First-principles data

Mn3GaC2 (P6_3/mmc) by r²SCAN -> mean Bader basin volume V_Bader of Mn 9.0 Å³, mean Bader basin volume V_Bader of Ga 16.6 Å³, mean Bader basin volume V_Bader of C 9.6 Å³
gallium dibromide (Pnna) by r2SCAN+rVV10 -> mean Bader basin volume V_Bader of Ga 18.3 Å³, mean Bader basin volume V_Bader of Br 36.7 Å³
SrCaPt (Pnma) by r²SCAN -> mean Bader basin volume V_Bader of Sr 22.3 Å³, mean Bader basin volume V_Bader of Ca 15.9 Å³, mean Bader basin volume V_Bader of Pt 46.9 Å³
MoNi6Pd (P4/mmm) by r²SCAN -> mean Bader basin volume V_Bader of Mo 12.6 Å³, mean Bader basin volume V_Bader of Ni 10.9 Å³, mean Bader basin volume V_Bader of Pd 14.9 Å³
Sr3MgRh3 (Cmcm) by r²SCAN -> mean Bader basin volume V_Bader of Sr 20.5 Å³, mean Bader basin volume V_Bader of Mg 9.8 Å³, mean Bader basin volume V_Bader of Rh 33.7 Å³
HfV2Ni9 (P4/mmm) by r²SCAN -> mean Bader basin volume V_Bader of Hf 11.7 Å³, mean Bader basin volume V_Bader of V 9.3 Å³, mean Bader basin volume V_Bader of Ni 12.0 Å³
C15H15NSe2 (P-1) by r2SCAN+rVV10 -> mean Bader basin volume V_Bader of C 10.4 Å³, mean Bader basin volume V_Bader of H 6.2 Å³, mean Bader basin volume V_Bader of N 13.3 Å³, mean Bader basin volume V_Bader of Se 29.8 Å³
ZrTiW4 (F-43m) by r²SCAN -> mean Bader basin volume V_Bader of Zr 14.1 Å³, mean Bader basin volume V_Bader of Ti 11.3 Å³, mean Bader basin volume V_Bader of W 20.4 Å³
C11H12O5S (P-1) by r2SCAN+rVV10 -> mean Bader basin volume V_Bader of C 9.4 Å³, mean Bader basin volume V_Bader of H 5.4 Å³, mean Bader basin volume V_Bader of O 18.1 Å³, mean Bader basin volume V_Bader of S 6.9 Å³
SbXeF7 (P2_1/c) by r2SCAN+rVV10 -> mean Bader basin volume V_Bader of Sb 8.3 Å³, mean Bader basin volume V_Bader of Xe 30.7 Å³, mean Bader basin volume V_Bader of F 15.8 Å³
Ba3Sn2 (P4_32_12) by r²SCAN -> mean Bader basin volume V_Bader of Ba 32.8 Å³, mean Bader basin volume V_Bader of Sn 51.3 Å³
HgCrNpO6 (C2/c) by r2SCAN+U -> mean Bader basin volume V_Bader of Hg 19.8 Å³, mean Bader basin volume V_Bader of Cr 6.9 Å³, mean Bader basin volume V_Bader of Np 14.6 Å³, mean Bader basin volume V_Bader of O 13.8 Å³
YInAl2 (P4/mmm) by r²SCAN -> mean Bader basin volume V_Bader of Y 16.1 Å³, mean Bader basin volume V_Bader of In 25.7 Å³, mean Bader basin volume V_Bader of Al 20.8 Å³
SrCa7Mn7TiO24 (R3m) by r2SCAN+U -> mean Bader basin volume V_Bader of Sr 14.5 Å³, mean Bader basin volume V_Bader of Ca 11.5 Å³, mean Bader basin volume V_Bader of Mn 6.3 Å³, mean Bader basin volume V_Bader of Ti 6.3 Å³, mean Bader basin volume V_Bader of O 11.6 Å³
K2PtRh2O6 (C2/m) by r²SCAN -> mean Bader basin volume V_Bader of K 17.8 Å³, mean Bader basin volume V_Bader of Pt 13.5 Å³, mean Bader basin volume V_Bader of Rh 12.7 Å³, mean Bader basin volume V_Bader of O 12.2 Å³
Ca8Mg2Rh (C2/m) by r²SCAN -> mean Bader basin volume V_Bader of Ca 20.7 Å³, mean Bader basin volume V_Bader of Mg 71.0 Å³, mean Bader basin volume V_Bader of Rh 64.8 Å³
Ca4As3 (Pbam) by r2SCAN+rVV10 -> mean Bader basin volume V_Bader of Ca 14.8 Å³, mean Bader basin volume V_Bader of As 39.7 Å³
Sr6La2Al5Ta3O24 (R-3m) by r²SCAN -> mean Bader basin volume V_Bader of Sr 15.2 Å³, mean Bader basin volume V_Bader of La 17.1 Å³, mean Bader basin volume V_Bader of Al 3.1 Å³, mean Bader basin volume V_Bader of Ta 8.6 Å³, mean Bader basin volume V_Bader of O 12.4 Å³
Sc7C2Cl10 (C2/m) by r²SCAN -> mean Bader basin volume V_Bader of Sc 10.3 Å³, mean Bader basin volume V_Bader of C 18.4 Å³, mean Bader basin volume V_Bader of Cl 27.8 Å³
YAm4O9 (Imm2) by r²SCAN -> mean Bader basin volume V_Bader of Y 13.3 Å³, mean Bader basin volume V_Bader of Am 16.1 Å³, mean Bader basin volume V_Bader of O 13.3 Å³
Zr3Ru2Pt (P4/mmm) by r²SCAN -> mean Bader basin volume V_Bader of Zr 13.2 Å³, mean Bader basin volume V_Bader of Ru 21.7 Å³, mean Bader basin volume V_Bader of Pt 23.5 Å³
LaYMn4Ge4 (P4/mmm) by r²SCAN -> mean Bader basin volume V_Bader of La 22.1 Å³, mean Bader basin volume V_Bader of Y 16.4 Å³, mean Bader basin volume V_Bader of Mn 14.4 Å³, mean Bader basin volume V_Bader of Ge 23.2 Å³
Sc5Fe2Te2 (Cmcm) by r²SCAN -> mean Bader basin volume V_Bader of Sc 13.9 Å³, mean Bader basin volume V_Bader of Fe 24.2 Å³, mean Bader basin volume V_Bader of Te 37.2 Å³
C7H9CuNO7P2 (P-1) by r2SCAN+rVV10 -> mean Bader basin volume V_Bader of N 13.4 Å³, mean Bader basin volume V_Bader of H 4.0 Å³, mean Bader basin volume V_Bader of Cu 9.4 Å³, mean Bader basin volume V_Bader of C 9.6 Å³, mean Bader basin volume V_Bader of P 3.5 Å³, mean Bader basin volume V_Bader of O 15.7 Å³
Ca2Pt3CuAl4 (P-4m2) by r²SCAN -> mean Bader basin volume V_Bader of Ca 13.6 Å³, mean Bader basin volume V_Bader of Pt 35.3 Å³, mean Bader basin volume V_Bader of Cu 19.9 Å³, mean Bader basin volume V_Bader of Al 8.0 Å³
Ti4Ni2In5 (P2/m) by r²SCAN -> mean Bader basin volume V_Bader of Ti 11.9 Å³, mean Bader basin volume V_Bader of Ni 16.3 Å³, mean Bader basin volume V_Bader of In 23.6 Å³
Yb(OH)2Cl (Pnma) by r2SCAN+rVV10 -> mean Bader basin volume V_Bader of Yb 12.2 Å³, mean Bader basin volume V_Bader of O 12.8 Å³, mean Bader basin volume V_Bader of H 2.0 Å³, mean Bader basin volume V_Bader of Cl 25.9 Å³
Gd2Ni2Cu (Immm) by r²SCAN -> mean Bader basin volume V_Bader of Gd 18.3 Å³, mean Bader basin volume V_Bader of Ni 17.8 Å³, mean Bader basin volume V_Bader of Cu 17.7 Å³
BaAg2CuV2O8 (P-1) by r²SCAN -> mean Bader basin volume V_Bader of Ag 18.0 Å³, mean Bader basin volume V_Bader of Ba 23.2 Å³, mean Bader basin volume V_Bader of Cu 9.5 Å³, mean Bader basin volume V_Bader of V 7.3 Å³, mean Bader basin volume V_Bader of O 13.5 Å³
NbGeSb (P4/nmm) by r²SCAN -> mean Bader basin volume V_Bader of Nb 15.2 Å³, mean Bader basin volume V_Bader of Ge 17.8 Å³, mean Bader basin volume V_Bader of Sb 24.4 Å³
Ba4Rh2CuZn (P-6m2) by r2SCAN+rVV10 -> mean Bader basin volume V_Bader of Ba 46.1 Å³, mean Bader basin volume V_Bader of Rh 29.1 Å³, mean Bader basin volume V_Bader of Cu 20.0 Å³, mean Bader basin volume V_Bader of Zn 20.4 Å³
CaMn(HAsO4)2·2H2O (P-1) by r2SCAN+U+rVV10 -> mean Bader basin volume V_Bader of Ca 12.1 Å³, mean Bader basin volume V_Bader of Mn 10.2 Å³, mean Bader basin volume V_Bader of H 1.8 Å³, mean Bader basin volume V_Bader of As 7.7 Å³, mean Bader basin volume V_Bader of O 16.6 Å³